gas-phase dissociation InBr3(NCMe) → InBr3 + MeCN, NCMe: acetonitrile; PBE0-D3(BJ)//ωB97X-D3(BJ) (remark: not checked against measurements); bond dissociation energy at 0 K 0.83 eV
unimolecular decomposition of COF₂(g) to FCO(g) and F(g); PBE0-D3(BJ)//ωB97X-D3(BJ) (remark: not checked against measurements); bond dissociation energy at 0 K 5.16 eV
the gas-phase dissociation Nb(NtBu)F → Nb(NtBu) + F; B2GP-PLYP-D3(BJ)//ωB97X-D3(BJ) (remark: not checked against measurements); bond dissociation energy at 0 K 6.03 eV
the gas-phase dissociation MgF(OH) → MgF + OH; PBE0-D3(BJ)//ωB97X-D3(BJ) (remark: not checked against measurements); bond dissociation energy at 0 K 4.38 eV
the gas-phase dissociation GaCl2(Me-amd) → GaCl2 + Me-amd, Me-amd: N,N'-dimethylacetamidinato; ωB97M-V//ωB97X-D3(BJ) (remark: not checked against measurements); bond dissociation energy at 0 K 4.11 eV
dissociation of gaseous AlCl(NH₃) into AlCl and NH₃; B2GP-PLYP-D3(BJ)//ωB97X-D3(BJ) (remark: not checked against measurements); bond dissociation energy at 0 K 0.43 eV
gas-phase dissociation AlH(NMe3) → AlH + NMe3; PBE0-D3(BJ)//ωB97X-D3(BJ) (remark: not checked against measurements); bond dissociation energy at 0 K 0.76 eV
unimolecular decomposition of IrF₂Cl(g) to IrFCl(g) and F(g); B2GP-PLYP-D3(BJ)//ωB97X-D3(BJ) (remark: not checked against measurements); bond dissociation energy at 0 K 3.27 eV
unimolecular decomposition of SiF₂Br(g) to SiF₂(g) and Br(g); r2SCAN-D4//ωB97X-D3(BJ) (remark: not checked against measurements); bond dissociation energy at 0 K 2.31 eV
gas-phase dissociation SeH(vinyl) → SeH + C2H3; B2GP-PLYP-D3(BJ)//ωB97X-D3(BJ) (remark: not checked against measurements); bond dissociation energy at 0 K 3.07 eV
gas-phase dissociation AsCl2(NEtMe) → AsCl2 + NEtMe; B2GP-PLYP-D3(BJ)//ωB97X-D3(BJ) (remark: not checked against measurements); bond dissociation energy at 0 K 2.59 eV
gas-phase dissociation CF3C≡CF → CF3 + C2F, parent molecule: tetrafluoropropyne; r2SCAN-D4//ωB97X-D3(BJ) (remark: not checked against measurements); bond dissociation energy at 0 K 5.05 eV
unimolecular decomposition of SeHI(g) to SeH(g) and I(g); ωB97M-V//ωB97X-D3(BJ) (remark: not checked against measurements); bond dissociation energy at 0 K 1.60 eV
unimolecular decomposition of BF(NH₂)₂(g) to B(NH₂)₂(g) and F(g); r2SCAN-D4//ωB97X-D3(BJ) (remark: not checked against measurements); bond dissociation energy at 0 K 7.02 eV
gas-phase dissociation Zn(iPr) → Zn + iPr; CCSD(T)//ωB97X-D3(BJ) (remark: not checked against measurements); bond dissociation energy at 0 K 0.42 eV
unimolecular decomposition of SnFI(g) to SnF(g) and I(g); PBE0-D3(BJ)//ωB97X-D3(BJ) (remark: not checked against measurements); bond dissociation energy at 0 K 2.84 eV
the gas-phase dissociation CoCl2(NMe3) → CoCl2 + NMe3; ωB97M-V//ωB97X-D3(BJ) (remark: not checked against measurements); bond dissociation energy at 0 K 1.30 eV
unimolecular decomposition of TeCl₄(g) to TeCl₃(g) and Cl(g); ωB97M-V//ωB97X-D3(BJ) (remark: not checked against measurements); bond dissociation energy at 0 K 2.47 eV
gas-phase dissociation CoCl2(NHMe2) → CoCl2 + HNMe2; B2GP-PLYP-D3(BJ)//ωB97X-D3(BJ) (remark: not checked against measurements); bond dissociation energy at 0 K 1.35 eV
gas-phase atomization of CS to C + S; B2GP-PLYP-D3(BJ)//ωB97X-D3(BJ) (remark: not checked against measurements); bond dissociation energy at 0 K 7.17 eV
the gas-phase dissociation AlMe(OiPr) → Al(OiPr) + CH3; CCSD(T)//ωB97X-D3(BJ) (remark: not checked against measurements); bond dissociation energy at 0 K 1.34 eV
gas-phase atomization of TiF to Ti + F; B2GP-PLYP-D3(BJ)//ωB97X-D3(BJ) (remark: not checked against measurements; a ground state's spin is unsure); bond dissociation energy at 0 K 5.70 eV
unimolecular decomposition of MoF₅(SH)(g) to MoF₄(SH)(g) and F(g); ωB97M-V//ωB97X-D3(BJ) (remark: not checked against measurements); bond dissociation energy at 0 K 2.84 eV
gas-phase dissociation Mo(NtBu)2(NH2)2 → Mo(NtBu)(NH2)2 + NtBu; PBE0-D3(BJ)//ωB97X-D3(BJ) (remark: not checked against measurements; a ground state's spin is unsure); bond dissociation energy at 0 K 4.93 eV